Si(100)-(2×1):F with F–Si–Si–F dimers, surface Si atom (bonded to F and 2 Si, and to F of the adsorbate; 1.5 Å below the adsorbate-free surface's top heavy atom) beside reacted NF3 (split into N (on Si) and 3 × F (on Si)), coverage 0.85 per nm²
functional: PBEsol ΔSCF on r2SCAN+rVV10 geometries
remark: other products may be lower
core-level Si 2p3/2 binding energy (from the vacuum level of the adsorbate-free surface, calibrated to one measured line): 107.59 eV
core-level Si 2p3/2 binding-energy shift (relative to the substrate's own line): 1.95 eV

amorphous SiO₂ surface with OSiMe3 and OH densities of 2.1 and 2.1 nm⁻², respectively, surface Si atom (bonded to O and 2 C, and to O of the adsorbate; 1.2 Å below the adsorbate-free surface's top heavy atom) beside reacted CF3COOH (turned into C3H4F3O2 (with CH3 from the slab, on Si)), coverage 0.69 per nm²
functional: PBEsol ΔSCF on r2SCAN+rVV10 geometries
remark: its lab check passed, but had no case like this; one small patch, and a learned potential made the glass; the surface is metastable, as it has a lower form; other products may be lower
core-level Si 2p3/2 binding energy (from the vacuum level of the adsorbate-free surface, calibrated to one measured line): 106.26 eV
core-level Si 2p3/2 binding-energy shift (relative to the substrate's own line): -1.87 eV

bare (0001) surface of α-Al₂O₃, Si atom (bonded to 2 H and 2 N, and to O of the surface) of intact adsorbed SiH2(NMe2)2, coverage 0.73 per nm²
functional: HSE06 ΔSCF on r2SCAN+rVV10 geometries
remark: its lab check passed, but had no case like this; partly dissociated, with a bond stretched by over 18%; a bond of the surface opens
core-level Si 2p3/2 binding energy (from the vacuum level of the adsorbate-free surface, calibrated to one measured line): 106.65 eV